Simulation summary

Task: estimate the r2SCAN meta-GGA result for In2Pd3Ba [P6/mmm].
Answer: B_0 87 GPa

Task: estimate the r2SCAN meta-GGA result for AlMg5Sc2 [Amm2].
Answer: B_0 52 GPa

Task: estimate the r2SCAN meta-GGA result for ZrCu2Sr2S5 [C2/m].
Answer: B_0 63 GPa

Task: estimate the r2SCAN+rVV10 result for PtTa2Se2S4 [C2/m].
Answer: B_0 48 GPa

Task: estimate the r2SCAN meta-GGA result for Ni2CoNb [Amm2].
Answer: B_0 210 GPa

Q: What does r2SCAN meta-GGA give for AuNiCa [Imma]?
A: The B_0 is 99 GPa.

Task: estimate the r2SCAN meta-GGA result for Rh4La2CaAs3 [P-4m2].
Answer: B_0 107 GPa

Task: estimate the r2SCAN meta-GGA result for CuHfB [Cmcm].
Answer: B_0 187 GPa